| Formula | Symmetry | Case | Method | Remark | Result |
|---|---|---|---|---|---|
| C adatom on the Al-terminated Al₃Ta(110) surface | - | 1.4 C atoms per nm², energetically preferred site | BEEF-vdW on rescaled rev-vdW-DF2 geometries | the same calculation in rev-vdW-DF2 missed its lab check on pure metals | adsorption energy E_ads of C referenced to CH₄(g) − 2 H₂(g) (negative when exothermic) 2.76 eV |
| single layer Pb₂SeTe of SnS type (upper: Pb and Se, lower: Pb and Te) | - | coherent P → −P switching at fixed lattice parameters, s the all-atom path length | r2SCAN+rVV10 | not checked against measurements | energy at a distance of 0.06 Å along the path minus the initial energy 1.2 meV per 4-atom cell; energy at a distance of 0.12 Å along the path minus the initial energy 3.5 meV per 4-atom cell; energy at a distance of 0.19 Å along the path minus the initial energy 5.2 meV per 4-atom cell; energy at a distance of 0.25 Å along the path minus the initial energy 5.5 meV per 4-atom cell; energy at a distance of 0.32 Å along the path minus the initial energy 5.5 meV per 4-atom cell; energy at a distance of 0.39 Å along the path minus the initial energy 5.4 meV per 4-atom cell |
| α-cristobalite SiO2(101) with 2.4 OSiMe3 and 2.4 OH per nm² | - | O atom (in a molecule with no bond to the surface; bonded to H and S; donating an H bond to O) of intact adsorbed MeSO3H, coverage 0.61 per nm² | r2SCAN+rVV10 | one of several forms of this termination | r(O-H) 1.00 Å; r(O-S) 1.56 Å; length of the hydrogen bond donated to oxygen, measured between H and the acceptor 1.68 Å; height relative to the topmost heavy atom of the surface before adsorption -1.3 Å |
| β-Si₃N₄ | - | silicon-on-nitrogen antisite defect paired with magnesium on the silicon site, charge 0, spin 1/2, on the N site with 3 Si at a mean 1.73 Å, about Cs symmetry, nucleus: N with 3 Si at 1.72 to 1.74 Å, 3.68 Å from the atom with the most spin, mean of 2 alike | PBEsol on HSE06 geometries | - | ¹⁴N isotropic hyperfine coupling constant 9.38 MHz; ¹⁴N anisotropic hyperfine constant b (A∥ = a + 2b) 1.06 MHz; ¹⁴N nuclear quadrupole coupling constant -2.04 MHz; net spin within the atom's Voronoi cell 0.021 electrons |
| C on O's site with added H near the interface of amorphous SiO2 on amorphous InGaZnO4 | - | 2.2 Å into the amorphous InGaZnO4 from interface 2 | HSE06 | one site in one model | net magnetic moment (spin only) in charge state 0 1 Bohr magnetons; maximum Hirshfeld spin moment on a single atom (C), charge state 0 0.56 Bohr magnetons |
| MoO₂Cl₂ adsorbed on zinc-blende ZnS(110), with one H₂S for each top Zn, a third of them split into SH and H | - | molecular adsorbate, areal density 0.82 nm⁻² | r2SCAN+rVV10 | not checked against measurements | adsorption energy, defined as E(adsorbate/surface) − E(surface) − E(free adsorbate) -0.83 eV |
| baddeleyite-type HfO₂ | - | titanium on the hafnium site paired with carbon on the oxygen site, charge +2, on the O site with 3 Hf at 2.04 to 2.14 Å, atom: C with 2 O at 1.48 to 1.50 Å, 1 Ti at 1.98 Å and 2 Hf at 2.40 to 2.76 Å, part of the defect | r2SCAN ΔSCF | such values missed their lab check | C 1s BE shift referenced to the C_i defect with charge +4 -6.18 eV; initial-state C 1s binding-energy shift with respect to the C interstitial with charge +4 -5.18 eV; core-hole screening contribution to the C 1s binding-energy shift with respect to the carbon interstitial with charge +4 -1.00 eV |
| Al(CH₃)₃(ads) → Al(CH₃)₂(ads) + CH₃(ads) on I-covered Mo(110), initial I coverage 5.3 atoms nm⁻² | - | surface cell area 1.12 nm² | rev-vdW-DF2 | this method missed its lab check on clean surfaces' barriers; getting through the layer probably has a higher barrier; DFT didn't follow the whole path | energy barrier for the surface reaction from the adsorbed initial state 0.06 eV; transition-state energy referenced to the vapor-phase reactant -0.40 eV |
| non-crystalline TiSi₂O₆ | - | one N2 molecule | PBE0-D3(BJ) on r2SCAN+rVV10 geometries | not checked against measurements; a learned potential made the glass | permeation energy barrier ΔE_perm (top of the easiest pathway through the glass, with the free gas as zero), median value for 5 cells 1.17 eV; 5-cell median of the bottleneck energy on the easiest diffusion path through the glass, relative to the most stable site 1.42 eV |
| GaAs | - | gold on the gallium site, charge 0, spin 1, about C3v symmetry, nucleus: Au with 4 As at 2.47 to 2.53 Å, part of the defect and with the most spin | r2SCAN on HSE06 geometries | the ground state is unsure; sensitive to the k-mesh | net spin within the atom's Voronoi cell 0.316 electrons |
| surface reaction CH₃CH(CH₃)NCCH₃_ads → CH₃CH(CH₂)NCCH₃_ads + H_ads on CoSi₂(110), Co/Si termination | - | - | harmonic transition-state theory on optB88-vdW//rev-vdW-DF2 | the same calculation in rev-vdW-DF2 missed its lab check on barriers | log10(k_1/s⁻¹), forward step, T = 200 °C 3.7; log10(k_1/s⁻¹), forward step, T = 300 °C 5.3; log10(k_1/s⁻¹), forward step, T = 400 °C 6.4; log₁₀(k_−1/s⁻¹), reverse step, per site with θ = 1 for each reacting adsorbate, T = 300 °C 8.0 |
| missing N atom near the interface of an Al₂O₃ film on GaN(0001) | - | 0.9 Å into the GaN from its (0001̄) nitrogen-face interface with Al₂O₃ (interface 2) | HSE06 | one site in one model; includes a wider rearrangement of the stack; the defect moves or rebonds away from this site; an unsure charge correction; this method missed its lab check | E_t − E_v (+3/+1), GaN 1.38 eV |
| initially bare anatase TiO2(001), after adsorbing 7.0 HF per nm² | - | reaction HF(g) → HF(surface, split or whole), 1.28 nm² cell | RPBE//r2SCAN+rVV10 | not checked against measurements; a rebuilt layer, which a real surface needn't reach; the starting surface has a lower form | integral reaction energy at this coverage, averaged from zero coverage -1.06 eV; mean energy of reaction for raising the coverage from 5.5 per nm² to this value -0.50 eV |
| PtAl₂ | Fm3̄m | phosphorus interstitial defect, most stable site, P replaces Pt and kicks it off its lattice site, P bonded to 8 Al, displaced Pt off-lattice | r2SCAN | rough, from a coarse k-mesh | trace of the relaxation volume tensor 6.3 Å3 |
| a bilayer of HfSSe (S-Hf-Se from the bottom) on HfS2 midway between AbC AcB and AbC BaC stacking | - | sites lettered from the bottom, anions in capitals, strained to a common lattice | HSE06-D3(BJ) on r2SCAN+rVV10 geometries | not checked against measurements; sensitive to the layer spacing, which this method didn't relax | energy measured from that of the AbC AcB stacking sequence 17.86 meV per unit cell |
| otherwise clean Ge(001)-2×1 | - | reaction H* + H* → H2(g) (recombinative desorption) at facing atoms of two dimer rows (Ge-H and Ge-H), 2.56 nm² cell | transition-state theory on rev-vdW-DF2//r2SCAN+rVV10 | r2SCAN+rVV10 missed its lab check on barriers | log10[k(300 °C)/s⁻¹] 1.4; log10[k(400 °C)/s⁻¹] 3.3; log10[k(500 °C)/s⁻¹] 4.6 |
| NiSi | Pnma | F-O pair (F off-centre on a vacant Si site and O off-centre on a vacant Ni site), MnP type structure, 96-site supercell, 4.47 Å apart, on lattice sites 4.04 Å apart, sharing no host neighbours, F beside 3 Ni, O beside 3 Si | r2SCAN | not checked against measurements; may include binding to the vacancies beside the guests; the interaction reaches far, so further shells and periodic images may matter | binding energy E_b (positive values indicate an attractive interaction) -0.109 eV |
| non-crystalline HfAl₂O₅ | - | reaction Hf-O + H2 → Hf-H + H-O of one molecule with one Hf-O bond, one 2.09 Å bond, chosen for its low-lying saddle point, between the attacked Hf (bonded to 6 O) and the leaving O (bonded to 2 Al and 1 Hf, at 99° and 111° to the bond) | rev-vdW-DF2 on r2SCAN+rVV10 geometries | barely checked against measurements; a learned potential made the glass; other bonds change too; probably about 0.2 eV too low, to judge by coupled cluster on molecules; the search is unsure in glasses with a metal; the attacked bond doesn't fully break | transition-state energy relative to the gas-phase molecule and pristine glass 1.34 eV |
| Si₀.₅Ge₀.₅(100)-(2×1), with one Cl on each dimer atom | - | etch step (*Ge)SiCl3 + Cl(g) → *Ge• + SiCl4(g) (Cl• breaking the last Si-Ge back bond, from the Si side; once the site has reacted with 2 Cl2), at a site where one Si atom starts bonded to Cl at 2.07, Cl at 2.07, Cl at 2.09, Cl at 2.68, Ge at 2.55 Å, 1.22 nm² cell | rev-vdW-DF2//r2SCAN+rVV10 | not checked against measurements; includes the strain of a crowded layer; one random arrangement of the alloy; other bonds change too; without the halogen atom's spin-orbit coupling | ΔE_r from isolated reactants to desorbed products -4.22 eV; final-state energy before desorption, relative to the separated reactants -4.52 eV |
| CoSi | P2₁3 | C atoms randomly occupying interstitial sites, 12.0 for every 100 sites of the host lattice, starting from ferromagnetic order | r2SCAN on PBEsol geometries | the interstitials may not be on their most stable site; the lattice partly rebuilt itself on relaxing; a cell changed shape, which a film might not allow; not fully relaxed; this functional tends to overestimate metals' moments | density of states at the Fermi level 0.33 states/(eV atom) |
| reaction Rh(CH2CHCHCH2)(Cp)* → Rh(CH2CHCHCH)(Cp)* + H* on Rh(111) precovered with 1.9 (Cp) per nm² | - | surface cell area 1.57 nm² | RPBE//rev-vdW-DF2 | - | transition-state energy referenced to the vapor-phase reactant 2.18 eV |
| amorphous indium gallium zinc oxide with an atomic ratio of In:Ga:Zn = 10:1:1 | - | O atom (bonded to 2 In, 1 Ga and 1 Zn; to 3 In and 1 Ga without the defect; 4.00 Å from the defect) at interstitial H (charge +1; as a hydroxyl; nearest metals Zn at 2.5 Å, In at 2.7 Å, In at 2.8 Å, In at 2.8 Å and In at 3.4 Å) | r2SCAN | not checked against measurements; a learned potential made the glass; without the cell's charged background, about 0.2 eV higher per unit of positive charge; with the core hole its sign may differ | ΔE_B(O 1s, initial state) with respect to the pristine-film O average 0.32 eV; initial-state O 1s core-level binding energy shift relative to the same atom in the defect-free structure 0.10 eV |
| the transition state for diffusion of N into the Si-terminated hexagonal MoSi2(10-11) surface | - | the most weakly bound atom of an adsorbed layer of 5.6 N atoms/nm² (4 per cell), with the others left on the surface, between its most stable site on the surface and that up to 2.15 Å deep | rev-vdW-DF2 | the layer reconstructs the surface, and other reconstructions may be lower; a whole plane shifted sideways, so it may depend on the slab's size; the saddle leads to a state with another adatom moved | Δz of N from the topmost clean-surface atoms (positive outward) 0.03 Å; minimum N–Si interatomic distance 1.70 Å; minimum N–Mo interatomic distance 2.20 Å; minimum separation between this N and the remaining N adatoms 2.80 Å; Bader net atomic charge Q(N) -1.95 e |
| ScF₃(100) surface at a six-coordinate site | - | ligand transfer F* + SiCl4 → Cl* + SiFCl3, which hands Cl to a top Sc atom (originally bonded to 6 F), 1.62 nm² surface cell | RPBE//r2SCAN+rVV10 | not checked against measurements | adsorption energy before reaction (negative if bound) 0.25 eV; ΔE_r from isolated reactants to desorbed products -0.14 eV; final-state energy before desorption, relative to the separated reactants 0.00 eV; product desorption energy -0.14 eV |